DFT results

1. SrCd2 [Imma], neutral V_Sr defect, in the strontium-rich limit: r2SCAN defect formation enthalpy ΔHf 2.25 eV
2. NbVO5 [P4/nmm], neutral v_V defect, in the vanadium-rich limit: r2SCAN defect formation enthalpy ΔHf 12.78 eV
3. AlW3O8 [P-1], neutral V_Al defect, in the aluminum-rich limit: r2SCAN+U defect formation enthalpy ΔHf 5.57 eV
4. AgZn2AlSe4 [I-4], neutral V_Se defect, in the selenium-rich limit: r2SCAN defect formation enthalpy ΔHf 2.99 eV